According to PBE0-D3(BJ), the gas-phase reaction GeMe3(Me-amd) → GeMe2(Me-amd) + Me (Me-amd: N,N'-dimethylacetamidinato) has a Ge-C distance to the leaving ligand in the reactant of 1.956 Å, a total Wiberg-Mayer bond order to the leaving ligand of 0.89, a relaxed force constant of the bond that breaks of 249 N/m, a Bader charge on the leaving ligand in the reactant of -0.42 e and an electronic dissociation energy to unrelaxed fragments of 382 kJ/mol.
At the scalar-relativistic CCSD(T) level, an isolated pair of neutral Zr and Rh atoms (lowest electronic state found, relative to the separate atoms) (remark: not checked against measurements) shows an interaction energy (1 Å apart) of 181.9 eV, an interaction energy (1.1 Å apart) of 108.0 eV, an interaction energy (1.2 Å apart) of 63.63 eV, an interaction energy (1.3 Å apart) of 36.32 eV, an interaction energy (1.4 Å apart) of 19.32 eV and an interaction energy (1.5 Å apart) of 8.828 eV.
According to HSE06 on r²SCAN geometries, an O atom (neighbours Ga at 1.85 Å (which has 5 O), Zn at 1.97 Å (5 O), Zn at 1.98 Å (5 O); 2.31 Å from the defect) with the most spin in its sphere at interstitial H (charge 0; as H on metal; nearest metals Zn at 1.8 Å, Zn at 1.8 Å, Zn at 2.8 Å, Ga at 3.1 Å and Ga at 3.1 Å) in low-density a-InGaZnO$_4$ model with ρ = 5.53 g·cm⁻³ (remark: a learned potential made the glass; the structure isn't a minimum in HSE06; this form is never the stable one in HSE06) has a net s spin on the atom (in its PAW sphere) of 0.006 electrons and a net p spin on the atom (in its PAW sphere) of 0.222 electrons.
According to PBEsol + Landauer transport, interstitial O at the Σ7 (321)[-111] symmetric tilt grain boundary in CsCl-type NiAl (3.26 solute atoms per nm²) (remark: the same calculation in r2SCAN missed its lab check on pure metals' clean boundaries; the solute changed the boundary's structure; may not be converged) has a specific resistance added to the clean boundary's of 0.192 fΩ m², a specific resistance of 0.901 fΩ m², a mean electron reflection probability of 48.6 % and a Landauer conductance per area of 0.5395 ×10¹⁵ S/m².
According to ωB97M-V//ωB97X-D3(BJ), gaseous BHI (name: hydridoiodoboron) has a B 2p share of the extra electron's orbital in the relaxed anion of 45 %, a B 2s share of the extra electron's orbital in the relaxed anion of 31 %, a I 5p share of the extra electron's orbital in the relaxed anion of 14 %, a share of the extra electron's orbital in the relaxed anion that lies outside the free atoms' occupied shells of 6 % and a root-mean-square radius of the extra electron's orbital in the relaxed anion of 1.8 Å.
At the HSE06 level, Pt on Si's site in diamond cubic Si (space group Fd-3m) (net spin 0 μB at charge +2 and 1 μB at charge +1) (remark: such values missed their lab check) shows a relaxation energy (charge +2, from the geometry of charge +1) of 0.13 eV, a Huang Rhys factor (charge +2, from the geometry of charge +1) of 8.1, an effective phonon energy (charge +2, along the +2/+1 configuration coordinate) of 16 meV, a relaxation energy (charge +1, from the geometry of charge +2) of 0.14 eV, a Huang Rhys factor (charge +1, from the geometry of charge +2) of 8.7 and an effective phonon energy (charge +1, along the +2/+1 configuration coordinate) of 16 meV.
According to rev-vdW-DF2, the reaction Rh(CH2CHCHCH2)(Cp)* → Rh(CH2CHCHCH2)* + (Cp)* on Rh(211) (remark: this method missed its lab check; no saddle, and the path may rise further) has an energy of the proposed path's top above the adsorbed reactant of 0.13 eV and an energy of the proposed path's top relative to the gas-phase reactant of -3.71 eV.
At the harmonic transition-state theory on optB88-vdW//rev-vdW-DF2 level, the reaction Ru(tmm)(CO)3* → Ru(tmm)(CO)2* + CO* on Ru(0001) precovered with 7.5 H per nm² (1.59 nm² cell, tmm: trimethylenemethane) (remark: the same calculation in rev-vdW-DF2 missed its lab check on clean surfaces' barriers; no saddle, as the path falls straight to the products; may be too fast, as any rise to the separated fragments isn't counted) shows a log10 of the reaction probability per collision from the gas (300 °C, if the layer doesn't block it) of 0.0.